Relaxed structures from a DFT study of these cases:
- F on N's site with added H near the interface of Al2O3 on GaN(0001)
- F on N's site near the interface of Al2O3 on GaN(0001)

They can include metastable forms and reference structures, such as a clean host or a free molecule. Learned potentials proposed many of the starting structures, and made any amorphous part.

A periodic cell (Al52FGa75H5N74O79, charge -1), relaxed in HSE06:
286
Lattice="11.4785 0 0 -0.4415 11.47 0 -0.3313 -0.3754 23.6772" pbc="T T T"
N 7.862 5.491 0.042
N 0.793 10.083 0.032
N 8.743 2.455 0.114
N 2.526 4.001 0.059
N 10.955 4.778 0.12
N 6.965 8.554 0.149
N 6.541 0.173 0.228
N 0.336 1.685 0.189
N 4.749 6.264 0.174
N 3.909 9.364 0.184
N 1.686 7.06 0.251
N 10.042 7.83 0.287
N 9.155 10.892 0.268
Ga 5.157 1.479 0.667
Ga 2.159 2.194 0.691
Ga 7.353 3.733 0.673
Ga 4.309 4.462 0.737
Ga 2.544 10.626 0.731
Ga 8.302 0.729 0.847
Ga 10.478 3.005 0.771
Ga 1.228 5.237 0.788
Ga 9.579 6 0.795
Ga 6.56 6.749 0.765
Ga 3.482 7.574 0.813
Ga 0.34 8.352 0.824
Ga 5.673 9.829 0.818
Ga 10.965 11.334 0.789
Ga 8.687 9.086 0.875
N 5.183 1.44 2.658
N 2.111 2.201 2.664
N 10.503 2.968 2.72
N 7.395 3.724 2.67
N 4.306 4.482 2.698
N 1.23 5.259 2.732
N 9.616 6.011 2.745
N 6.54 6.785 2.719
N 3.442 7.563 2.748
N 5.656 9.857 2.749
N 2.537 10.625 2.693
N 10.954 11.371 2.731
N 8.291 0.69 2.772
N 0.354 8.327 2.758
N 8.727 9.091 2.797
Ga 3.43 0.936 3.338
Ga 5.638 3.212 3.329
Ga 4.773 6.263 3.333
Ga 3.874 9.367 3.347
Ga 6.51 0.187 3.362
Ga 0.355 1.692 3.358
Ga 8.726 2.482 3.37
Ga 2.55 3.973 3.354
Ga 10.945 4.746 3.381
Ga 7.844 5.493 3.355
Ga 1.675 7.041 3.379
Ga 10.059 7.799 3.383
Ga 6.96 8.567 3.395
Ga 0.796 10.109 3.392
Ga 9.181 10.882 3.396
N 6.52 0.187 5.307
N 3.418 0.934 5.297
N 0.347 1.681 5.314
N 8.736 2.466 5.322
N 5.637 3.221 5.287
N 2.539 3.979 5.31
N 10.947 4.741 5.331
N 7.853 5.505 5.302
N 4.78 6.272 5.276
N 1.676 7.039 5.326
N 10.064 7.798 5.331
N 6.969 8.585 5.332
N 3.876 9.376 5.287
N 0.784 10.095 5.333
N 9.186 10.876 5.34
Ga 5.181 1.446 5.947
Ga 4.311 4.497 5.926
Ga 6.541 6.79 5.939
Ga 3.473 7.574 5.875
Ga 5.642 9.874 5.947
Ga 8.29 0.676 5.963
Ga 2.1 2.199 5.98
Ga 10.507 2.954 5.976
Ga 7.398 3.73 5.956
Ga 1.226 5.256 5.974
Ga 9.612 6.011 5.964
Ga 0.345 8.312 5.974
Ga 8.747 9.085 5.972
Ga 2.541 10.623 5.968
Ga 10.952 11.372 5.998
N 3.513 7.597 7.787
N 8.293 0.66 7.91
N 5.158 1.452 7.889
N 2.084 2.204 7.936
N 10.511 2.936 7.926
N 7.39 3.728 7.904
N 4.295 4.519 7.867
N 9.602 5.998 7.903
N 6.563 6.814 7.876
N 0.354 8.278 7.935
N 8.771 9.08 7.913
N 5.647 9.897 7.887
N 2.521 10.615 7.912
N -0.511 11.341 7.949
N 1.212 5.278 7.952
Ga 1.77 7.071 8.425
Ga 8.725 2.444 8.541
Ga 5.601 3.237 8.523
Ga 4.794 6.305 8.47
Ga 6.979 8.621 8.515
Ga 3.883 9.375 8.513
Ga 6.504 0.217 8.558
Ga 3.406 0.92 8.578
Ga 0.332 1.645 8.622
Ga 2.545 3.994 8.571
Ga 10.893 4.731 8.594
Ga 7.839 5.515 8.56
Ga 10.054 7.759 8.592
Ga 0.791 10.038 8.645
Ga 9.192 10.865 8.585
H 2.363 7.336 9.97
N 5.549 3.268 10.449
N 4.844 6.322 10.386
N 6.959 8.694 10.442
N 3.883 9.441 10.448
N 6.456 0.298 10.501
N 3.348 0.916 10.527
N 8.684 2.425 10.469
N 2.488 4.053 10.507
N 10.758 4.647 10.534
N 7.773 5.497 10.516
N 9.947 7.711 10.523
N 9.207 10.871 10.527
N 0.307 1.574 10.603
N 0.795 9.852 10.597
Ga 7.334 3.692 11.046
Ga 2.064 2.238 11.125
Ga 10.424 2.858 11.146
Ga 4.291 4.606 11.115
Ga 1.033 5.353 11.106
Ga 6.55 6.879 11.086
Ga 3.686 7.654 11.079
Ga 8.748 9.102 11.103
Ga 5.637 9.98 11.078
Ga 8.26 0.661 11.18
Ga 5.072 1.541 11.182
Ga 2.497 10.575 11.215
Ga 9.487 5.959 11.264
Ga 0.275 7.894 11.28
Ga -0.496 11.174 11.297
F 2.771 6.092 12.183
H 8.302 0.598 12.718
O 6.682 7.449 12.83
O 7.292 3.325 12.867
O 0.801 4.834 12.893
O 4.854 4.854 12.931
O 4.09 7.822 12.863
O 9.119 8.992 12.929
O 5.428 10.156 12.898
O 4.653 2.03 12.974
O 1.838 2.308 12.976
O 10.353 2.845 13.102
O 9.059 6.128 13.143
O -0.214 10.71 13.112
O 2.576 10.809 13.089
O 0.177 7.81 13.253
Al 0.524 3.324 13.745
Al 3.985 6.254 13.73
Al 8.219 7.693 13.681
Al 5.599 3.373 13.761
Al 5.426 8.521 13.815
Al 8.69 2.891 13.915
Al 0.803 6.275 13.911
Al 4.169 10.951 13.96
Al 10.617 9.211 14.075
Al 1.154 11.103 14.336
Al 2.99 2.322 14.357
O 2.427 6.232 14.695
O 8.657 1.327 14.787
Al 9.368 5.747 14.918
O 7 8.649 14.864
O 5.547 0.561 15
O 4.157 3.544 14.997
O -0.311 5.371 14.986
O 5.059 6.909 15.017
O 4.362 9.513 15
O 9.563 7.642 15.129
O 3.103 0.692 15.179
O 0.454 0.763 15.21
O 6.693 3.004 15.221
O 8.967 4.048 15.177
O 9.461 10.277 15.242
O 1.443 3.072 15.273
O 0.702 9.585 15.259
Al 10.181 0.533 15.383
Al 7.037 1.203 15.604
O 7.534 5.968 15.72
Al 7.977 9.67 15.949
Al 6.462 7.331 16.092
Al 7.463 4.249 16.297
Al 2.499 6.545 16.424
Al 4.517 0.871 16.498
Al 0.696 2.046 16.615
O 7.234 11.104 16.561
Al 4.312 3.965 16.702
Al -0.108 5.247 16.728
Al 4.12 9.209 16.661
O 10.37 1.591 16.792
O 2.681 8.245 16.803
O 0.805 6.74 16.899
Al 0.949 8.879 16.872
Al 9.543 7.653 17.016
O 9.744 5.893 17.073
O 7.934 8.339 17.126
O 6.164 1.47 17.22
O 3.813 2.371 17.298
O 5.895 4.512 17.366
O 3.192 5.23 17.385
O 5.339 8.066 17.356
O 0.179 3.696 17.499
O 10.719 8.888 17.46
O 4.011 10.789 17.482
O 8.51 3.853 17.784
Al 9.515 2.463 18.019
Al 7.132 0.362 18.075
O 1.518 1.416 18.137
O 1.538 9.791 18.452
O 8.507 1.166 18.732
Al 9.056 5.391 18.742
Al 3.294 2.311 18.98
O 9.669 7.258 19.129
Al 5.07 7.68 19.058
Al 10.262 9.289 19.141
Al 1.537 -0.057 19.159
Al 5.88 4.629 19.181
O 5.916 10.799 19.268
O -0.629 11.023 19.294
Al 0.328 3.49 19.354
O 2.162 3.682 19.398
Al 2.92 5.337 19.364
O 4.64 6.01 19.405
O 3.753 8.817 19.443
O 8.691 10.139 19.409
Al 4.1 10.654 19.367
O 10.559 2.23 19.455
O 10.708 4.978 19.476
O 1.656 6.644 19.477
O 3.389 0.587 19.602
Al 9.877 0.512 19.673
O 4.82 3.261 19.685
O 7.515 5.201 19.72
Al 1.943 8.45 19.658
Al -0.208 6.685 19.866
O 6.488 8.096 19.948
Al 7.116 9.681 19.868
O 0.12 8.516 20.117
O 1.581 -0.3 21.124
O 0.531 3.615 21.303
O 3.044 5.15 21.307
O 3.982 10.624 21.331
O 9.332 0.647 21.407
O 6.739 2.096 21.354
O 3.406 2.276 21.546
O 2.048 8.642 21.48
Al 5.241 2.941 21.552
O 8.961 3.859 21.585
O 5.796 4.772 21.551
O 10.791 6.316 21.596
O 7.235 9.756 21.64
Al 3.156 0.449 21.662
Al 7.59 5.124 21.658
O 8.01 6.912 21.737
Al 2.237 3.642 21.832
O 4.83 7.637 21.752
O 10.02 9.261 21.75
Al 0.48 9.584 21.759
Al 8.35 2.139 21.908
Al 10.61 4.513 21.911
Al 6.628 8.066 21.889
Al 4.475 5.895 21.992
Al 3.669 9.003 22.004
Al 9.618 7.525 22.137
Al 8.762 10.481 22.122
H -0.02 1.293 22.848
H 6.245 -0.232 22.887
H 1.352 6.713 22.91
N 3.089 0.509 23.644
N 5.26 2.859 23.65

A periodic cell (Al52FGa75H4N74O79, charge -2), relaxed in r2SCAN:
285
Lattice="11.4785 0 0 -0.4415 11.47 0 -0.3313 -0.3754 23.6772" pbc="T T T"
N 2.525 4.003 0.047
N 7.851 5.491 0.03
N 0.795 10.081 0.031
N 8.73 2.45 0.105
N 10.944 4.779 0.099
N 6.956 8.55 0.145
N 6.531 0.163 0.224
N 0.329 1.678 0.17
N 4.744 6.261 0.163
N 1.679 7.057 0.24
N 3.901 9.359 0.176
N 10.033 7.83 0.297
N 9.143 10.887 0.268
Ga 5.151 1.477 0.661
Ga 2.153 2.191 0.674
Ga 10.47 3.002 0.75
Ga 7.346 3.733 0.67
Ga 4.306 4.462 0.735
Ga 2.542 10.618 0.739
Ga 8.291 0.724 0.845
Ga 1.218 5.233 0.776
Ga 9.568 5.997 0.791
Ga 6.549 6.745 0.771
Ga 3.475 7.567 0.81
Ga 0.335 8.35 0.826
Ga 5.66 9.818 0.826
Ga 10.958 11.326 0.785
Ga 8.674 9.082 0.884
N 2.104 2.185 2.642
N 5.178 1.433 2.65
N 10.49 2.955 2.696
N 7.385 3.723 2.664
N 4.303 4.484 2.693
N 1.216 5.248 2.718
N 9.595 6.008 2.737
N 6.518 6.78 2.728
N 3.428 7.551 2.741
N 2.535 10.605 2.701
N 10.946 11.356 2.725
N 8.277 0.678 2.769
N 0.345 8.318 2.755
N 8.712 9.08 2.803
N 5.638 9.841 2.761
Ga 3.424 0.922 3.331
Ga 0.345 1.683 3.338
Ga 5.629 3.208 3.329
Ga 2.546 3.959 3.333
Ga 6.495 0.172 3.369
Ga 8.713 2.475 3.361
Ga 10.922 4.735 3.361
Ga 7.826 5.492 3.365
Ga 4.749 6.266 3.363
Ga 1.664 7.03 3.382
Ga 10.052 7.792 3.39
Ga 6.949 8.556 3.416
Ga 3.859 9.337 3.382
Ga 0.788 10.094 3.404
Ga 9.171 10.871 3.397
N 6.503 0.162 5.313
N 3.417 0.912 5.282
N 0.335 1.668 5.286
N 8.715 2.454 5.308
N 5.631 3.217 5.283
N 2.544 3.951 5.274
N 10.901 4.724 5.296
N 7.825 5.508 5.311
N 4.738 6.284 5.311
N 1.649 7.013 5.314
N 10.06 7.792 5.334
N 3.854 9.322 5.327
N 0.778 10.075 5.343
N 9.176 10.859 5.336
N 6.961 8.569 5.354
Ga 5.173 1.442 5.943
Ga 4.302 4.494 5.934
Ga 1.201 5.214 5.919
Ga 8.281 0.662 5.954
Ga 2.092 2.177 5.951
Ga 10.491 2.936 5.955
Ga 7.391 3.728 5.963
Ga 9.592 6.014 5.968
Ga 6.505 6.781 5.979
Ga 3.393 7.537 5.995
Ga 0.347 8.282 6.016
Ga 8.746 9.068 5.994
Ga 5.62 9.845 5.971
Ga 2.54 10.606 5.979
Ga 10.944 11.362 5.989
N 1.164 5.138 7.82
N 8.292 0.647 7.893
N 5.166 1.459 7.881
N 2.083 2.156 7.895
N 10.485 2.898 7.898
N 7.396 3.738 7.909
N 4.298 4.523 7.869
N 9.581 6.02 7.907
N 6.506 6.807 7.918
N 3.348 7.539 7.94
N 8.775 9.063 7.938
N 5.619 9.857 7.909
N 2.537 10.609 7.914
N -0.52 11.343 7.931
N 0.369 8.259 7.96
Ga 6.506 0.199 8.518
Ga 8.713 2.434 8.54
Ga 5.608 3.25 8.528
Ga 2.546 3.946 8.501
Ga 10.865 4.702 8.519
Ga 6.983 8.605 8.538
Ga 3.415 0.916 8.568
Ga 0.335 1.644 8.611
Ga 7.823 5.534 8.591
Ga 4.718 6.323 8.568
Ga 10.1 7.766 8.645
Ga 3.839 9.323 8.574
Ga 0.794 10.049 8.613
Ga 9.194 10.858 8.585
Ga 1.597 6.862 8.695
N 6.519 0.308 10.44
N 2.571 3.97 10.429
N 3.406 0.977 10.515
N 8.715 2.458 10.468
N 5.599 3.311 10.455
N 10.793 4.706 10.455
N 4.693 6.45 10.48
N 7.032 8.694 10.466
N 3.9 9.462 10.494
N 9.228 10.886 10.527
N 0.329 1.644 10.608
N 7.79 5.577 10.558
N 10.208 7.763 10.597
N 0.824 10.089 10.552
Ga 1.183 5.315 10.805
Ga 5.675 9.994 11.004
Ga 5.163 1.544 11.114
Ga 2.102 2.258 11.148
Ga 10.454 2.939 11.116
Ga 7.377 3.745 11.07
Ga 4.314 4.654 11.121
Ga 6.461 6.923 11.115
Ga 8.854 9.091 11.118
Ga 8.291 0.68 11.174
Ga 2.553 10.673 11.191
Ga 9.574 6.035 11.27
Ga -0.499 11.279 11.292
Ga 3.311 7.778 11.358
Ga 0.704 8.259 11.372
F 2.945 5.758 12.283
H 8.339 0.597 12.706
O 0.695 5.077 12.659
O 5.445 10.29 12.825
O 7.348 3.267 12.87
O 6.642 7.498 12.876
O 4.9 1.728 12.964
O 1.866 2.558 12.996
O 5.026 4.759 12.951
O 9.059 9.011 12.972
O 10.383 2.956 13.078
O 4.147 7.72 13.055
O -0.24 10.748 13.115
O 2.566 10.9 13.076
O 9.053 6.127 13.159
O 0.139 7.888 13.248
Al 5.643 3.237 13.743
Al 0.476 3.635 13.717
Al 8.198 7.668 13.707
Al 5.435 8.741 13.713
Al 4.019 6.083 13.763
Al 0.798 6.375 13.844
Al 4.646 -0.22 13.85
Al 8.751 2.9 13.897
Al 10.581 9.246 14.076
Al 1.163 11.102 14.337
Al 2.786 2.415 14.52
O 2.381 6.159 14.607
O 8.686 1.349 14.798
O -0.255 5.278 14.877
Al 9.401 5.742 14.932
O 4.391 9.639 14.927
O 4.124 3.504 14.951
O 6.876 8.575 14.958
O 5.592 0.588 15.098
O 9.544 7.628 15.138
O 0.473 0.763 15.247
O 3.105 0.768 15.181
O 8.956 4.057 15.177
O 0.706 9.586 15.238
O 6.671 3.009 15.256
O 1.325 3.164 15.3
O 9.422 10.269 15.263
Al 10.19 0.523 15.4
O 4.728 6.473 15.426
Al 7.083 1.235 15.664
O 7.503 5.981 15.741
Al 7.931 9.643 15.999
Al 6.275 7.198 16.088
Al 7.46 4.253 16.299
Al 2.782 6.583 16.269
Al 4.545 0.937 16.526
Al 0.654 2.071 16.64
Al 4.343 4.037 16.648
Al 4.161 9.322 16.593
O 7.246 11.123 16.598
Al 0.04 5.268 16.651
O 0.947 6.776 16.731
O 2.773 8.294 16.725
O 10.354 1.601 16.812
Al 1.006 8.774 16.801
O 9.852 5.876 17.004
Al 9.555 7.641 17.034
O 8.007 8.409 17.231
O 6.202 1.525 17.291
O 3.834 2.438 17.28
O 5.356 8.146 17.342
O 5.915 4.533 17.38
O 3.165 5.216 17.384
O 10.787 8.837 17.435
O 0.196 3.734 17.523
O 4.03 10.848 17.494
O 8.526 3.87 17.776
Al 9.507 2.471 18.047
Al 7.141 0.377 18.12
O 1.552 1.433 18.106
O 1.562 9.776 18.429
Al 9.082 5.392 18.719
O 8.518 1.176 18.777
Al 3.307 2.335 18.959
Al 5.066 7.7 19.034
Al 1.58 -0.055 19.111
O 9.67 7.206 19.078
Al 10.318 9.343 19.067
Al 5.881 4.64 19.192
O -0.596 11.062 19.217
Al 2.904 5.353 19.306
O 5.941 10.768 19.278
Al 0.336 3.508 19.37
O 2.168 3.687 19.41
O 4.631 6.027 19.374
O 1.624 6.652 19.437
O 8.745 10.146 19.436
Al 4.117 10.659 19.377
O 10.583 2.234 19.46
O 10.692 4.961 19.534
O 3.755 8.824 19.455
O 3.401 0.601 19.592
Al 1.936 8.457 19.643
Al 9.909 0.518 19.686
O 4.827 3.26 19.686
O 7.528 5.202 19.712
Al 7.163 9.633 19.825
Al -0.222 6.693 19.868
O 6.497 8.064 19.931
O 0.099 8.532 20.101
O 1.578 -0.302 21.107
O 6.734 2.07 21.34
O 0.533 3.61 21.311
O 3.032 5.174 21.289
O 3.98 10.63 21.331
O 9.358 0.649 21.417
O 3.407 2.28 21.548
Al 5.24 2.932 21.543
O 5.793 4.777 21.527
O 2.038 8.633 21.47
O 8.95 3.851 21.577
Al 7.591 5.13 21.642
O 10.798 6.339 21.602
O 7.247 9.741 21.612
Al 3.148 0.454 21.659
O 8.018 6.916 21.732
O 4.831 7.64 21.744
Al 2.242 3.655 21.818
O 10.031 9.266 21.778
Al 0.474 9.584 21.76
Al 8.346 2.132 21.9
Al 10.603 4.521 21.881
Al 6.626 8.065 21.882
Al 4.467 5.9 21.981
Al 3.664 9 21.995
Al 8.761 10.478 22.12
Al 9.619 7.536 22.152
H -0.029 1.28 22.826
H 6.234 -0.247 22.88
H 1.345 6.713 22.897
N 3.084 0.501 23.637
N 5.257 2.858 23.637

A periodic cell (Al52FGa75H4N74O79, charge -1, net moment 1 μB), relaxed in r2SCAN:
285
Lattice="11.4785 0 0 -0.4415 11.47 0 -0.3313 -0.3754 23.6772" pbc="T T T"
N 7.853 5.497 0.035
N 0.794 10.086 0.037
N 8.733 2.455 0.108
N 2.525 4.008 0.053
N 10.946 4.785 0.11
N 6.532 0.169 0.228
N 0.33 1.685 0.179
N 4.744 6.265 0.17
N 1.678 7.062 0.247
N 6.957 8.555 0.151
N 3.9 9.363 0.181
N 10.034 7.835 0.301
N 9.146 10.894 0.281
Ga 5.151 1.483 0.663
Ga 2.154 2.198 0.68
Ga 7.347 3.738 0.67
Ga 4.306 4.467 0.74
Ga 2.542 10.625 0.74
Ga 8.291 0.731 0.848
Ga 10.47 3.008 0.757
Ga 1.22 5.238 0.783
Ga 9.569 6.002 0.796
Ga 6.55 6.75 0.772
Ga 3.475 7.573 0.814
Ga 0.336 8.356 0.83
Ga 5.66 9.825 0.826
Ga 10.962 11.334 0.791
Ga 8.675 9.087 0.886
N 5.177 1.44 2.655
N 2.105 2.196 2.652
N 10.492 2.964 2.706
N 7.386 3.728 2.667
N 4.301 4.489 2.702
N 1.218 5.256 2.728
N 9.599 6.013 2.746
N 6.519 6.785 2.732
N 3.428 7.558 2.749
N 2.534 10.614 2.706
N 10.948 11.366 2.732
N 8.277 0.687 2.774
N 0.346 8.325 2.763
N 8.713 9.087 2.807
N 5.638 9.849 2.763
Ga 3.424 0.931 3.332
Ga 0.347 1.691 3.344
Ga 5.63 3.214 3.328
Ga 2.544 3.968 3.343
Ga 6.496 0.18 3.366
Ga 8.715 2.482 3.362
Ga 10.928 4.743 3.369
Ga 7.828 5.496 3.361
Ga 4.751 6.271 3.362
Ga 1.665 7.037 3.385
Ga 10.052 7.799 3.389
Ga 6.948 8.564 3.411
Ga 3.859 9.347 3.378
Ga 0.789 10.103 3.403
Ga 9.172 10.879 3.395
N 6.504 0.171 5.314
N 3.415 0.922 5.288
N 0.336 1.678 5.297
N 8.721 2.463 5.314
N 5.632 3.223 5.286
N 2.538 3.965 5.295
N 10.915 4.735 5.315
N 7.829 5.512 5.311
N 4.741 6.289 5.316
N 1.651 7.025 5.327
N 10.057 7.799 5.338
N 3.854 9.334 5.33
N 0.776 10.086 5.346
N 9.177 10.869 5.338
N 6.959 8.578 5.351
Ga 5.173 1.447 5.94
Ga 4.304 4.498 5.931
Ga 1.207 5.234 5.945
Ga 8.282 0.671 5.952
Ga 2.092 2.187 5.957
Ga 10.494 2.945 5.96
Ga 7.392 3.733 5.958
Ga 9.593 6.017 5.962
Ga 6.512 6.788 5.966
Ga 3.401 7.548 5.981
Ga 0.342 8.296 6.002
Ga 8.741 9.08 5.982
Ga 5.622 9.856 5.963
Ga 2.538 10.617 5.973
Ga 10.942 11.372 5.987
N -0.081 -0.116 7.936
N 8.293 0.656 7.895
N 5.162 1.459 7.881
N 2.083 2.173 7.909
N 10.494 2.917 7.909
N 7.397 3.739 7.907
N 4.301 4.522 7.873
N 1.18 5.187 7.88
N 9.583 6.019 7.906
N 6.517 6.812 7.909
N 3.367 7.549 7.941
N 8.765 9.076 7.93
N 5.618 9.867 7.907
N 2.53 10.616 7.915
N 0.354 8.276 7.958
Ga 6.507 0.207 8.517
Ga 8.719 2.441 8.537
Ga 5.612 3.244 8.521
Ga 2.554 3.956 8.514
Ga 10.869 4.716 8.536
Ga 4.741 6.315 8.536
Ga 6.976 8.613 8.528
Ga 3.414 0.922 8.569
Ga 0.335 1.653 8.616
Ga 7.825 5.53 8.577
Ga 10.071 7.772 8.611
Ga 3.844 9.342 8.555
Ga 0.789 10.065 8.606
Ga 9.191 10.867 8.582
Ga 1.617 6.938 8.652
N 6.511 0.302 10.441
N 3.398 0.951 10.519
N 8.722 2.459 10.468
N 5.599 3.293 10.45
N 2.579 3.974 10.453
N 10.814 4.716 10.477
N 7.798 5.558 10.545
N 4.747 6.407 10.453
N 7.013 8.693 10.461
N 3.883 9.439 10.487
N 9.222 10.885 10.528
N 0.331 1.634 10.613
N 10.143 7.753 10.563
N 0.811 10.046 10.556
Ga 1.188 5.257 10.898
Ga 5.667 9.997 11.015
Ga 5.153 1.531 11.127
Ga 10.457 2.929 11.132
Ga 7.376 3.732 11.063
Ga 4.331 4.624 11.112
Ga 6.502 6.909 11.107
Ga 8.819 9.101 11.116
Ga 8.286 0.682 11.174
Ga 2.105 2.234 11.163
Ga 2.536 10.644 11.204
Ga 9.557 6.019 11.276
Ga 3.483 7.709 11.271
Ga 0.517 8.211 11.261
Ga -0.508 11.268 11.303
F 2.862 5.94 12.208
H 8.32 0.603 12.706
O 0.731 4.995 12.708
O 5.426 10.288 12.828
O 7.324 3.29 12.868
O 4.929 4.762 12.943
O 6.638 7.47 12.87
O 4.865 1.753 12.965
O 1.86 2.501 13.005
O 4.142 7.754 13.021
O 9.069 8.975 12.956
O 10.37 2.927 13.084
O -0.251 10.718 13.11
O 2.551 10.864 13.075
O 9.064 6.112 13.15
O 0.192 7.84 13.16
Al 8.194 7.647 13.709
Al 5.438 8.74 13.726
Al 5.62 3.244 13.751
Al 0.471 3.566 13.751
Al 4.027 6.132 13.774
Al 0.818 6.336 13.847
Al 8.725 2.889 13.903
Al 4.174 11.223 13.886
Al 10.58 9.203 14.078
Al 1.147 11.069 14.331
Al 2.809 2.381 14.516
O 2.405 6.154 14.609
O 8.683 1.331 14.793
O -0.243 5.263 14.887
Al 9.413 5.728 14.935
O 6.894 8.596 14.921
O 4.386 9.629 14.936
O 4.135 3.484 14.966
O 5.598 0.582 15.092
O 9.593 7.626 15.111
O 3.126 0.727 15.166
O 6.687 3.004 15.24
O 8.971 4.042 15.175
O 0.691 9.535 15.211
O 0.476 0.731 15.251
O 1.345 3.123 15.308
O 9.42 10.254 15.253
Al 10.189 0.508 15.401
O 4.773 6.544 15.397
Al 7.086 1.226 15.663
O 7.52 5.979 15.688
Al 7.932 9.642 15.989
Al 6.344 7.241 16.117
Al 7.465 4.256 16.286
Al 2.782 6.587 16.28
Al 4.559 0.925 16.535
Al 4.16 9.314 16.607
O 7.249 11.108 16.609
Al 0.658 2.051 16.65
Al 4.344 4.017 16.663
Al 0.038 5.261 16.662
O 0.943 6.773 16.73
O 2.765 8.296 16.727
O 10.355 1.591 16.806
Al 0.995 8.768 16.805
O 9.847 5.867 16.985
Al 9.562 7.629 17.031
O 7.962 8.319 17.15
O 6.21 1.522 17.283
O 3.833 2.42 17.286
O 5.922 4.537 17.366
O 3.177 5.215 17.376
O 5.357 8.157 17.354
O 10.765 8.853 17.426
O 0.195 3.721 17.517
O 4.033 10.844 17.501
O 8.525 3.871 17.768
Al 9.514 2.475 18.04
Al 7.145 0.379 18.126
O 1.55 1.42 18.111
O 1.548 9.771 18.426
Al 9.079 5.388 18.715
O 8.52 1.185 18.775
Al 3.308 2.332 18.97
Al 5.067 7.707 19.045
Al 1.575 -0.061 19.122
O 9.668 7.207 19.051
Al 10.312 9.343 19.072
Al 5.885 4.645 19.184
O -0.602 11.058 19.236
Al 2.91 5.354 19.314
O 5.936 10.789 19.294
Al 0.337 3.511 19.371
O 2.168 3.688 19.403
O 4.636 6.03 19.371
O 1.626 6.651 19.433
O 8.725 10.137 19.394
Al 4.117 10.663 19.388
O 10.585 2.236 19.457
O 10.696 4.968 19.511
O 3.749 8.828 19.46
O 3.399 0.599 19.599
Al 1.933 8.455 19.646
Al 9.906 0.524 19.684
O 4.829 3.266 19.68
O 7.529 5.206 19.709
Al -0.225 6.692 19.862
O 6.496 8.082 19.94
Al 7.152 9.657 19.852
O 0.092 8.526 20.099
O 1.579 -0.303 21.111
O 6.734 2.076 21.344
O 0.533 3.621 21.31
O 3.036 5.175 21.289
O 3.979 10.631 21.34
O 9.354 0.648 21.414
O 3.407 2.285 21.546
Al 5.241 2.939 21.543
O 5.795 4.781 21.532
O 2.032 8.632 21.473
O 8.953 3.856 21.579
Al 7.592 5.134 21.642
O 10.788 6.337 21.595
O 7.253 9.751 21.629
Al 3.148 0.457 21.663
O 8.017 6.921 21.733
O 4.83 7.643 21.748
Al 2.242 3.659 21.824
O 10.029 9.271 21.775
Al 0.472 9.586 21.764
Al 8.347 2.136 21.901
Al 10.603 4.524 21.895
Al 6.626 8.07 21.888
Al 4.468 5.902 21.987
Al 3.659 9.001 21.999
Al 8.766 10.486 22.136
Al 9.618 7.539 22.155
H -0.027 1.288 22.835
H 6.235 -0.24 22.884
H 1.346 6.718 22.904
N 3.083 0.509 23.642
N 5.257 2.864 23.642
